First-principles data

DFT (LDA) predicts that Co4NiPd3Si4 (I-42m) (on the lattice of Pt4NiPd3Si4) has a calculated bandgap of 0.00 eV.

DFT-r2SCAN gives tetragonal YAu2Si2 (I4/mmm) an electronic DOS in a window of about ±0.2 eV centered on the Fermi energy of 0.229 states/eV per atom.

r2SCAN+rVV10 gives monoclinic AlBN2 (Pm) ((100) in-plane biaxial strain of +0.75%) a longest N–neighbour distance in the first coordination sphere of 1.618 angstrom and an ε⊥ (normal to the (100) plane) of -0.329 %.

Stillinger-Weber (force field) predicts that trigonal Cd4SSe2Te (P3m1) has a C44 of 27.06 GPa, a Hill-averaged Poisson ratio of 0.265, a longitudinal wave velocity of the polycrystalline aggregate of 3.978 km/s, an isotropic aggregate VS of 2.250 km/s and an elastic-constant Debye temperature TD of 244.2 K.

HSE03 predicts that rhombohedral RbMoF6 (R-3) has a calculated bandgap of 1.89 eV.

DFT-r2SCAN predicts that rhombohedral ordered Cs0.5Na0.5Br (R-3m) (P = 3 GPa) has a lattice constant a of 4.297 angstrom, a unit-cell edge length c of 23.54 angstrom, a density ρ of 4.179 g/cc, a mean nearest-neighbor separation of 3.049 angstrom and a Na-site bond length averaged over the 6 nearest neighbours of 2.918 angstrom.

DFT-r2SCAN gives orthorhombic ordered Na0.5Li0.5Cl (Amm2) a highest phonon frequency at q = 0 for the cell used in the calculation of 290.8 1/cm.

DFT-PBEsol gives TiPtSi (P-62m) an elastic-constant Debye temperature TD of 424.9 K.

DFT-r2SCAN predicts that VRuCuAu (Pmmm) (remark: doubtful) has a formation energy of -0.04 eV/atom.

PET-MAD-S 1.6 (machine-learned potential) predicts that rhombohedral AcKSe2 (R-3m) ((0001) in-plane biaxial strain of -3%) has a volume of 32.6 A^3/atom.

DFT (LDA) gives half-Heusler TiPtGe (F-43m) (-1% uniaxial strain along [001]) (remark: without LO-TO splitting) a highest optical phonon frequency at Γ of 256 1/cm.

DFT-PBEsol predicts that tetragonal InB2N2P (I-4m2) has a calculated bandgap of 0.00 eV.

AM05 predicts that monoclinic Ag2Ga2S3Te (C2) ((010) in-plane biaxial strain of -0.75%) has a calculated min. direct gap of 0.797 eV.

r2SCAN+rVV10 predicts that tetragonal PoGa2S4 (I4/m) (+3.6% (001) biaxial strain, out-of-plane dimension fixed) has a calculated min. direct gap of 2.246 eV.

BLYP predicts that tetragonal MnFe2Co3 (P4/mmm) (remark: doubtful: it includes the strain energy of another functional's geometry) has a formation energy of -0.05 eV/atom.

revTPSS gives Fe2CoPb (F-43m) an electronic DOS in a window of about ±0.2 eV centered on the Fermi energy of 0.804 states/eV per atom, an average electron speed at the Fermi level of 3.113 10⁵ m/s, a spin polarisation near the Fermi level of -43.44 % and a maximum site-projected spin moment of 2.735 Bohr magnetons.

DFT-r2SCAN predicts that monoclinic HgPb2I4 (C2/m) has a density ρ of 5.174 g/cc, a mean nearest-neighbor separation of 3.359 angstrom, a lattice constant a of 20.98 angstrom, a lattice parameter b of 4.603 angstrom, a unit-cell edge length c of 8.034 angstrom and a lattice parameter β (conventional cell) of 111.8 deg.

DFT-PBEsol predicts that tetragonal RbInTe2 (I4/mcm) has a volume of 35.3 A^3/atom.

r2SCAN+SOC predicts that trigonal BaSrAg2Ga2 (P-3m1) has a formation energy of -0.35 eV/atom.

PBEsol+D3(BJ) predicts that zincblende MgSe ((111) in-plane biaxial strain of +1.5%) has a volume of 25.7 A^3/atom.

DFT-r2SCAN gives tetragonal MoCuAl4 (P4/mmm) an electronic DOS in a window of about ±0.2 eV centered on the Fermi energy of 0.446 states/eV per atom, an orientationally averaged unscreened plasma frequency of 4.483 eV, an in-plane Drude plasma frequency of 4.447 eV, a c-axis unscreened plasma energy of 4.554 eV, a direction-averaged ρλ of 14.81 10⁻¹⁶ Ω m² and a product of resistivity and electron mean free path in the ab plane of 14.76 10⁻¹⁶ Ω m².

BEEF-vdW gives orthorhombic VAu4 (Fmmm) a volume of 17.5 A^3/atom.

RPA@r2SCAN gives SrMgTi2O6 (Fm-3m) (remark: doubtful: the cell and its end members may not have kept one structure) a ΔH_mix relative to SrTiO3 (Pm-3m) and MgTiO3 (Pm-3m) of 4.697 meV atom⁻¹.

DFT-PBEsol predicts that cubic Zr2C has an electron-phonon coupling parameter of 0.140 and an electron mean free path λ (300 K) of 16.33 nm.